Computed values

DFT (r2SCAN) predicts that LiErRh2 (space group Fm-3m) (remark: 4f moments left out) has a magnetization M of 0.0 μB/atom. DFT (r2SCAN) predicts that CaZn(CO₃)₂ (space group R32, #155) has an atomic volume of 11 Å³/atom. DFT (PBE) gives BaEu₂Au₂As₂ (space group Immm, #71) a maximum local moment m_max of 6.72 μB, a magnetic polarization J of 0.84 T, an absolute value of the spin polarization at E_F of 88 % and an energy by which FM order is favored over the best competing order of 3 meV per magnetic atom. r²SCAN+D4 predicts that Si4(NH3)H3NBr8 (space group P1) (no spin) has a ρ_calc of 2.57 g/cc.